Simulation summary

reaction Al(CH3)2Cl* → Al(CH3)2* + Cl* on Al-terminated γ-TiAl(110) precovered with 17.5 Al per nm², slab area 1.37 × 10⁻¹⁴ cm² per cell
functional: rev-vdW-DF2
Al-Cl distance in the transition state (breaking bond): 3.49 Å
magnitude of the transition state's imaginary frequency (rigid slab): 55 cm-1
net Bader charge on the adsorbate in the transition state: -0.43 e
zero-point correction to the forward barrier: -0.02 eV

AlHCl2* → AlHCl* + Cl* on the Al-terminated NiAl(100) surface
functional: rev-vdW-DF2
Al-Cl distance in the transition state (breaking bond): 2.98 Å
magnitude of the transition state's imaginary frequency (rigid slab): 82 cm-1
net Bader charge on the adsorbate in the transition state: -1.56 e
zero-point correction to the forward barrier: 0.00 eV

AlH3Cl* → AlH3* + Cl* on η2-CuAl(001) (Al/Cu-terminated, axis convention b < c < a)
functional: rev-vdW-DF2
remark: an earlier saddle may be higher
Al-Cl distance in the transition state (breaking bond): 3.18 Å
magnitude of the transition state's imaginary frequency (rigid slab): 32 cm-1
net Bader charge on the adsorbate in the transition state: -1.31 e
zero-point correction to the forward barrier: -0.04 eV